Calculated properties

## Pt (111), bare, reaction Ru(chd)(CO)3 → Ru(chd)(CO)2* + CO* (Ru(chd)(CO)3 = tricarbonyl(1,3-cyclohexadiene)ruthenium), lateral cell area: 1.07 nm²
r2SCAN+rVV10 results
remark: its electronic state is in doubt
Bader charge of the reacting Pt atom at the transition state: 0.07 e
Bader charge of the reacting Ru atom at the transition state: 0.73 e
Bader charge of the reacting C atom at the transition state: 0.95 e